DFT results

The (110) facet of BaSr2CrF8 (No. 2) (7.1 Å thick film) was studied in MACE-MPA-0 (machine-learned potential), where its E_surf equals 0.29 J/m².

Within r2SCAN+SOC, the (100) surface of Ag5Al3 (C2/m) (9.2 Å film) (remark: doubtful: it includes the strain energy of another functional's geometry) is found to have an E_surf of 0.89 J/m².

Within DFT-PBEsol, the (10-10) facet of Zr4CN3 (No. 164) (13.8 Å thick film) is found to have an E_surf of 2.50 J/m².

Within PET-OMat-S (machine-learned potential), the (110) facet of MnPdGa2 (No. 123) (7.9 Å thick film) is found to have an E_surf of 1.07 J/m².

The (10-11) facet of Au6Cu7 (No. 166) (12.6 Å thick film) was studied in BEEF-vdW (remark: doubtful: it includes the strain energy of another functional's geometry), where its E_surf equals 0.97 J/m².

The (110) surface of Ba2Zr3O8 (C2/m) (5.7 Å film) was studied in DFT-PBEsol, where its E_surf equals 0.87 J/m².

The (100) surface of RbO4Br (Pnma) (14.1 Å film) was studied in SCAN (remark: doubtful: it includes the strain energy of another functional's geometry), where its E_surf equals 0.21 J/m².

Within DFT-PBEsol, the (110) surface of RuIr4Co3 (P4/mmm) (5.6 Å film) is found to have an E_surf of 3.33 J/m².

Within PET-MAD-S 1.6 (machine-learned potential), the (110) surface of MgSc3Ir2 (P4/mmm) (4.4 Å film) is found to have an E_surf of 1.40 J/m².

The (100) surface of MgAl2GeN4 (I-42m) (9.0 Å film) was studied in PET-OMat-S (machine-learned potential), where its E_surf equals 3.33 J/m².

Within HSE12, the (110) facet of RhCu (No. 141) (11.7 Å thick film) (remark: doubtful: it includes the strain energy of another functional's geometry) is found to have an E_surf of 1.96 J/m².

The (100) facet of BaVNiP2 (No. 119) (5.8 Å thick film) was studied in MACE-MPA-0 (machine-learned potential) (remark: doubtful: the cells may differ in a second way, such as a distortion that only some of them made, so their differences needn't come from the stated change), where its E_surf equals 1.22 J/m².

The (10-11) facet of D019 WIr3 (16.1 Å thick film) was studied in DFT (LDA) (remark: doubtful: it includes the strain energy of another functional's geometry), where its E_surf equals 4.21 J/m².

Within DFT-PBEsol, the (100) facet of KAg2PSe4 (No. 121) (3.4 Å thick film) is found to have an E_surf of 0.19 J/m².

The (10-10) facet of HfMo2N3 (No. 182) (4.3 Å thick film) was studied in DFT-PBEsol, where its E_surf equals 2.72 J/m².

The (100) facet of AgIn4 (No. 87) (3.4 Å thick film) was studied in DFT-HSE06 (remark: doubtful: it includes the strain energy of another functional's geometry), where its E_surf equals 0.52 J/m².

Within DFT-r2SCAN, the (110) facet of Y8Ag2Ga (No. 12) (9.8 Å thick film) is found to have an E_surf of 1.22 J/m².

Within SevenNet-l3i5 (machine-learned potential), the (110) facet of AgCu2Zn3 (No. 123) (8.0 Å thick film) is found to have an E_surf of 1.02 J/m².

Within DFT-PBEsol, the (110) facet of Fe3CoPt4 (No. 123) (5.7 Å thick film) is found to have an E_surf of 2.57 J/m².

The (010) facet of Ni3AgSn3 (No. 8) (4.1 Å thick film) was studied in DFT-HSE06 (remark: doubtful: it includes the strain energy of another functional's geometry), where its E_surf equals 1.05 J/m².

The (11-20) facet of Co2Pt2Ni3 (No. 160) (3.9 Å thick film) was studied in DFT-PBEsol, where its E_surf equals 2.45 J/m².

Within HISS, the (010) surface of Li3SbNi2O6 (C2/m) (4.5 Å film) (remark: doubtful: it includes the strain energy of another functional's geometry) is found to have an E_surf of 1.43 J/m².

The (001) facet of HfZrCuSi4 (No. 63) (9.1 Å thick film) was studied in DFT-r2SCAN, where its E_surf equals 1.88 J/m².

The (001) facet of lacunar spinel Ti4GaS8 (4.9 Å thick film) was studied in DFT-r2SCAN, where its E_surf equals 0.39 J/m².